Calculated properties

near-interface Al_In plus H in an a-HfO₂/a-In₂O₃ stack, 3.0 Å from interface 1 on the amorphous In₂O₃ side | HISS (remark: one site in one model; shallow levels aren't counted) | preferred charge state for a Fermi level at the valence band top of amorphous In₂O₃ 3 e | q(EF = E_CBM), a-In₂O₃ 1 e